First-principles data

| Compound | Symmetry | System | Theory | Remark | Residual resistivity in the dilute limit [μΩ cm per at.%] |
|---|---|---|---|---|---|
| AlNi | #221 | W-for-Ni substitution | RPBE + defect scattering theory | not checked against measurements | 14.9 |
| Ir | #225 | substitutional S atom | RPBE + defect scattering theory | - | 4.90 |